DFT results

crystal & symmetry & system & method & remark & ²⁵Mg isotropic hyperfine coupling constant [MHz] & axial component b of the ²⁵Mg hyperfine tensor (A∥ = A_iso + 2b) [MHz] \\
\hline
rock-salt magnesium monoxide & - & boron substitutional on magnesium neighboring a sodium substitutional on magnesium, charge -1, spin 1/2, about Cs symmetry, nucleus: Mg with 6 O at 2.05 to 2.13 Å and 1 B at 2.53 Å, 2.53 Å from the atom with the most spin, mean of 2 alike & HSE06 & the isotropic part lacks core polarization & -4.31 & -0.14 \\
cubic diamond (carbon) & - & substitutional magnesium impurity neighboring a substitutional oxygen impurity, charge +1, spin 3/2, about Cs symmetry, nucleus: Mg with 1 O at 1.72 Å and 10 C at 1.87 to 2.58 Å, part of the defect, 2.35 Å from the atom with the most spin & DD-PBE0 on HSE06 geometries & the ground state is unsure; the isotropic part lacks core polarization & 5.93 & 1.56 \\
BN & F-43m & C on N's site next to Mg on B's site, charge -1, spin 1/2, about C3v symmetry, nucleus: Mg with 3 N at 1.83 Å and 1 C at 1.88 Å, part of the defect, 1.88 Å from the atom with the most spin & DD-PBE0 on HSE06 geometries & the isotropic part lacks core polarization & -36.3 & -6.91 \\
wurtzite ZnO & P63mc & Li on Zn's site next to Mg on Zn's site, charge 0, spin 1/2, about Cs symmetry, nucleus: Mg with 4 O at 1.93 to 1.97 Å, part of the defect, 3.28 Å from the atom with the most spin & r2SCAN on HSE06 geometries & the isotropic part lacks core polarization & 0.23 & -0.03 \\
α-quartz SiO2 & P3221 & Mg on Si's site next to Sn on Si's site, charge -1, spin 1/2, about C1 symmetry, nucleus: Mg with 4 O at 1.82 to 2.01 Å, part of the defect, 2.01 Å from the atom with the most spin & HSE06 & HSE06, which gave the structure, may spread the hole too far; the isotropic part lacks core polarization & 3.72 & -0.17 \\
theta-aluminum(III) oxide & - & gallium substitutional on aluminum neighboring a magnesium substitutional on aluminum, charge +1, spin 1, on the Al site with 4 O at a mean 1.77 Å and the Al site with 6 O at a mean 1.93 Å, about C1 symmetry, nucleus: Mg with 6 O at 1.94 to 2.12 Å, part of the defect, 2.12 Å from the atom with the most spin & r2SCAN on HSE06 geometries & the isotropic part lacks core polarization & 1.63 & 0.07 \\
4H-carborundum & - & magnesium substitutional on silicon neighboring a phosphorus substitutional on carbon, 4H polytype, charge +2, spin 3/2, on the quasi-cubic site of C and the quasi-cubic site of Si, about C3v symmetry, nucleus: Mg with 4 C at 2.09 to 2.36 Å and 1 P at 2.39 Å, part of the defect, 2.09 Å from the atom with the most spin & DD-PBE0 on HSE06 geometries & the isotropic part lacks core polarization & -4.40 & 1.07 \\
baddeleyite (zirconium(IV) oxide) & - & magnesium substitutional on zirconium neighboring a nitrogen substitutional on oxygen, charge 0, spin 1/2, on the O site with 3 Zr at a mean 2.09 Å, about C1 symmetry, nucleus: Mg with 6 O at 2.01 to 2.30 Å and 1 N at 2.39 Å, part of the defect, 2.39 Å from the atom with the most spin & DD-PBE0 on HSE06 geometries & the isotropic part lacks core polarization & 2.71 & -0.27 \\
tetragonal SrTiO3 & I4/mcm & Mg on Ti's site next to interstitial H, charge 0, spin 1/2, about C1 symmetry, nucleus: Mg with 6 O at 1.96 to 2.09 Å and 1 H at 2.00 Å, part of the defect, 2.05 Å from the atom with the most spin & HSE06 & this charge is never the stable one; some of the distortion may be the host's own; the isotropic part lacks core polarization & 2.09 & -0.26 \\